Calculated properties

amorphous indium zinc oxide with an atomic In:Zn ratio of 1:1, O atom (bonded to 4 In at 2.12 to 2.33 Å), quenched, defect-free, sample ID 3
functional: r2SCAN with semicore states
remark: such values missed their lab check; a learned potential made the glass
¹⁷O quadrupole coupling constant (C_Q): 2.37 MHz

3C-gallium phosphide, vanadium atom occupying a Ga lattice site, 1×10^20 uncharged defects per cm³, each with 2 unpaired electrons
functional: r2SCAN + T-matrix and Boltzmann transport
remark: this method missed its lab check; leaves out scattering by the defect's spin or reorientation
reduction in lattice thermal conductivity at 300 K: 36 %
added lattice thermal resistivity Δ(1/κ<sub>L</sub>) at 300 K: 5.4 m K/kW

Ru<sub>3</sub>(CO)<sub>12</sub>/HCOOH thermal ALD process for Ru on Ru(0001), doses: 10 Pa for 2 s then 100 Pa for 10 s, with 5 s purges
functional: a mean-field microkinetic model on RPBE//rev-vdW-DF2 (worse than guessing on published processes)
remark: this model missed its lab check; the model has no sink for the precursor's carbon, so any that stays limits growth; unlimited, CVD-like growth from an endless supply of gas
net Ru growth per cycle at 100 °C: 1200 atoms/nm²
net Ru growth per cycle at 300 °C: 150000 atoms/nm²
net Ru growth per cycle at 400 °C: 140000 atoms/nm²

gas-phase reaction AlEt3 → AlEt2 + Et
functional: a collision-limit estimate on PBE0-D3(BJ)
remark: not checked against measurements
log10 of the upper limit to the high-pressure-limit rate constant (s⁻¹) at 200 °C: -13.5
log10 of the upper limit to the high-pressure-limit rate constant (s⁻¹) at 300 °C: -7.7
log10 of the upper limit to the high-pressure-limit rate constant (s⁻¹) at 400 °C: -3.6